First-principles data

1. clean Si(100)-p(2×2) buckled-dimer surface after addition of 8.5 F atoms per nm², recoil ejection of F from the surface, topmost F, bonded to 1 surface Si atom, initial velocity along the outward normal, 1.18 nm² supercell, T = 0 K: r2SCAN molecular dynamics (remark: this method missed its lab check on differences between elements' cohesive energies; from the kinematics of one elastic head-on hit from behind, so not a sputtering threshold) minimum incident He ion energy to reach the recoil threshold 11.7 eV, minimum incident Ne ion energy to reach the recoil threshold 6.71 eV, minimum incident Ar ion energy to reach the recoil threshold 7.67 eV, minimum incident Kr ion energy to reach the recoil threshold 11.1 eV, minimum incident Xe ion energy to reach the recoil threshold 15.2 eV, critical electron-beam energy for recoil ejection 55.1 keV
2. fluorinated monoclinic HfO2(-111), with 18.3 F per nm², recoil ejection of O from the surface, kick 25° from the outward normal at a random open azimuth to the O atom, which has 3 O-Hf bonds to the surface and lies 1.84 Å below the highest atom, 1.31 nm² cell at 0 K: r2SCAN molecular dynamics (remark: not checked against measurements; from the kinematics of one elastic head-on hit from behind, so not a sputtering threshold) minimum incident He ion energy to reach the recoil threshold 17.6 eV, minimum incident Ne ion energy to reach the recoil threshold 11.5 eV, minimum incident Ar ion energy to reach the recoil threshold 13.8 eV, minimum incident Kr ion energy to reach the recoil threshold 21.0 eV, minimum incident Xe ion energy to reach the recoil threshold 29.2 eV, critical electron-beam energy for recoil ejection 76.6 keV